Within harmonic transition-state theory on RPBE//rev-vdW-DF2, the loss of one H atom from adsorbed NH2N to the W(110) surface, leaving NHN* and H* is found to have a base-10 logarithm of the forward reaction rate constant in s⁻¹ at 200 °C of 3.2, a base-10 logarithm of the forward reaction rate constant in s⁻¹ at 300 °C of 5.0, a base-10 logarithm of the forward reaction rate constant in s⁻¹ at 400 °C of 6.3 and a log10 of the backward rate constant in site⁻¹ s⁻¹ at 300 °C and unit coverages of -1.4.

PH3(ads) → PH2(ads) + H(ads) on Si-terminated PtSi(011) (axes b < a < c) was studied in harmonic transition-state theory on RPBE//rev-vdW-DF2, where its base-10 logarithm of the forward reaction rate constant in s⁻¹ at 200 °C equals 10.0, its base-10 logarithm of the forward reaction rate constant in s⁻¹ at 300 °C equals 10.4, its base-10 logarithm of the forward reaction rate constant in s⁻¹ at 400 °C equals 10.8, its log10 of the backward rate constant in site⁻¹ s⁻¹ at 300 °C and unit coverages equals 1.6 and its log10 of the reactive sticking probability at 300 °C equals -3.0.

the reaction Al(N(CH3)3)* → Al* + N(CH3)3* on Ni(111) was studied in harmonic transition-state theory on optB88-vdW//rev-vdW-DF2 (remark: the same calculation in rev-vdW-DF2 missed its lab check on barriers), where its base-10 logarithm of the forward reaction rate constant in s⁻¹ at 200 °C equals 4.3, its base-10 logarithm of the forward reaction rate constant in s⁻¹ at 300 °C equals 5.9, its base-10 logarithm of the forward reaction rate constant in s⁻¹ at 400 °C equals 7.0 and its log10 of the backward rate constant in site⁻¹ s⁻¹ at 300 °C and unit coverages equals 8.4.

the reaction cyclo[CH(O)CHCHCHCHCH]* → C6H6* + O* on Mo(111) was studied in harmonic transition-state theory on optB88-vdW//rev-vdW-DF2 (remark: the same calculation in rev-vdW-DF2 missed its lab check on barriers), where its base-10 logarithm of the forward reaction rate constant in s⁻¹ at 200 °C equals 10.6, its base-10 logarithm of the forward reaction rate constant in s⁻¹ at 300 °C equals 11.0, its base-10 logarithm of the forward reaction rate constant in s⁻¹ at 400 °C equals 11.4 and its log10 of the backward rate constant in site⁻¹ s⁻¹ at 300 °C and unit coverages equals -0.4.

Within harmonic transition-state theory on optB88-vdW//rev-vdW-DF2, the reaction CH3CH(CH3)NC(CH3)NC(CH3)CH3* → CH3CH(CH3)NC(CH3)NC(CH2)CH3* + H* on Al/Ni-terminated NiAl(110) (remark: the same calculation in rev-vdW-DF2 missed its lab check on barriers) is found to have a base-10 logarithm of the forward reaction rate constant in s⁻¹ at 200 °C of 5.2, a base-10 logarithm of the forward reaction rate constant in s⁻¹ at 300 °C of 6.6, a base-10 logarithm of the forward reaction rate constant in s⁻¹ at 400 °C of 7.5, a log10 of the backward rate constant in site⁻¹ s⁻¹ at 300 °C and unit coverages of 4.9 and a log10 of the reactive sticking probability at 300 °C of -0.1.

Within harmonic transition-state theory on optB88-vdW//rev-vdW-DF2, F loss from adsorbed MoNF3 to give MoNF2* and F* on β-Mo2N(001) with Mo/N termination (remark: the same calculation in rev-vdW-DF2 missed its lab check on barriers) is found to have a base-10 logarithm of the forward reaction rate constant in s⁻¹ at 200 °C of 4.9, a base-10 logarithm of the forward reaction rate constant in s⁻¹ at 300 °C of 6.3, a base-10 logarithm of the forward reaction rate constant in s⁻¹ at 400 °C of 7.3 and a log10 of the backward rate constant in site⁻¹ s⁻¹ at 300 °C and unit coverages of 10.0.

the reaction Ru(cymene)(tmm)* → Ru(CH2C(CH)CH2)(cymene)* + H* on Ru(0001) precovered with 5.0 H per nm² (1.59 nm² cell, cymene: p-cymene, tmm: trimethylenemethane) was studied in harmonic transition-state theory on rev-vdW-DF2 (remark: this method missed its lab check on clean surfaces' barriers; the search may have missed a lower arrangement of the layer; may be too fast, as any rise to the separated fragments isn't counted), where its base-10 logarithm of the forward reaction rate constant in s⁻¹ at 200 °C equals 8.0, its base-10 logarithm of the forward reaction rate constant in s⁻¹ at 300 °C equals 9.0 and its base-10 logarithm of the forward reaction rate constant in s⁻¹ at 400 °C equals 9.7.

Within harmonic transition-state theory on rev-vdW-DF2, the loss of one O atom from adsorbed OC(O)CFO to the Cu(111) surface, leaving CFC(O)O* and O* (remark: this method missed its lab check on barriers) is found to have a base-10 logarithm of the forward reaction rate constant in s⁻¹ at 200 °C of -13.0, a base-10 logarithm of the forward reaction rate constant in s⁻¹ at 300 °C of -8.7, a base-10 logarithm of the forward reaction rate constant in s⁻¹ at 400 °C of -5.7 and a log10 of the backward rate constant in site⁻¹ s⁻¹ at 300 °C and unit coverages of 7.7.

Within harmonic transition-state theory on r2SCAN+rVV10//rev-vdW-DF2, Ir(C2H4)(a) → Ir(a) + C2H4(a) on the Si-terminated IrSi(011) slab (bulk axes b < a < c) (remark: the same calculation in rev-vdW-DF2 missed its lab check on barriers) is found to have a base-10 logarithm of the forward reaction rate constant in s⁻¹ at 200 °C of -2.0, a base-10 logarithm of the forward reaction rate constant in s⁻¹ at 300 °C of 0.6, a base-10 logarithm of the forward reaction rate constant in s⁻¹ at 400 °C of 2.5 and a log10 of the backward rate constant in site⁻¹ s⁻¹ at 300 °C and unit coverages of 7.0.

Within harmonic transition-state theory on optB88-vdW//rev-vdW-DF2, the loss of one H atom from adsorbed SiHF2 to the Rh(111) surface, leaving SiF2* and H* (remark: the same calculation in rev-vdW-DF2 missed its lab check on barriers; the saddle is mainly another motion than the bond's breaking) is found to have a base-10 logarithm of the forward reaction rate constant in s⁻¹ at 200 °C of 12.0, a base-10 logarithm of the forward reaction rate constant in s⁻¹ at 300 °C of 12.0, a base-10 logarithm of the forward reaction rate constant in s⁻¹ at 400 °C of 12.1 and a log10 of the backward rate constant in site⁻¹ s⁻¹ at 300 °C and unit coverages of 4.2.

the reaction CHCF2* → CCF2* + H* on Ir(111) was studied in harmonic transition-state theory on optB88-vdW//rev-vdW-DF2 (remark: the same calculation in rev-vdW-DF2 missed its lab check on barriers), where its base-10 logarithm of the forward reaction rate constant in s⁻¹ at 200 °C equals 8.5, its base-10 logarithm of the forward reaction rate constant in s⁻¹ at 300 °C equals 9.3, its base-10 logarithm of the forward reaction rate constant in s⁻¹ at 400 °C equals 9.9 and its log10 of the backward rate constant in site⁻¹ s⁻¹ at 300 °C and unit coverages equals 7.5.

the reaction cyclo[CH2CHCHCHCHCH]* → C6H6* + H* on Si-terminated TiSi(210) (axes b < c < a) was studied in harmonic transition-state theory on rev-vdW-DF2 (remark: this method missed its lab check on barriers), where its base-10 logarithm of the forward reaction rate constant in s⁻¹ at 200 °C equals 9.8, its base-10 logarithm of the forward reaction rate constant in s⁻¹ at 300 °C equals 10.6, its base-10 logarithm of the forward reaction rate constant in s⁻¹ at 400 °C equals 11.2 and its log10 of the backward rate constant in site⁻¹ s⁻¹ at 300 °C and unit coverages equals 4.5.